When Al6 As1 N1 P4 (space group #156) is calculated with LC-ωPBE, the computed E<sub>g</sub> is 5.72 eV.
When Au1 Ba1 In1 Pt1 (space group #160) is calculated with LDA (VWN), the computed E<sub>g</sub> is 0.00 eV.
When K1 O2 Rb1 Zn1 (space group #107) is calculated with HSE06, the computed E<sub>g</sub> is 3.43 eV.
We ran DD-r²SCANH on gallium(III) oxide (space group #160) and found that its computed E<sub>g</sub> is 4.93 eV. Experiment gives Ga2O3 (C2/m) a band gap of 4.9 eV (bulk).
When Ag1 C1 N1 O1 (space group #11) (-1% biaxial strain in the (001) plane) is calculated with TASK, the computed E<sub>g</sub> is 4.21 eV.
We ran r²SCAN-L on Ir1 Mo3 Zr2 (space group #166) and found that its computed E<sub>g</sub> is 0.00 eV.
We ran HISS on Fe1 Nb1 Ta1 (space group #74) and found that its computed E<sub>g</sub> is 0.00 eV.
When Ra1 S2 (space group #15) (-1.6% biaxial strain in the (001) plane) is calculated with optB86b-vdW, the computed E<sub>g</sub> is 1.72 eV.
We ran optPBE-vdW on Nb3 Pd1 (space group #223) and found that its computed E<sub>g</sub> is 0.00 eV.
When Al1 Ir1 Li1 Ta1 (space group #216) is calculated with LMBJ, the computed E<sub>g</sub> is 0.55 eV.
When Sr4Ir4CdInSi2 (space group I4mm) is calculated with r²SCAN+SOC, the computed E<sub>g</sub> is 0.00 eV.
When In1 Sn1 Y2 (space group #38) is calculated with r²SCAN+rVV10, the computed E<sub>g</sub> is 0.00 eV.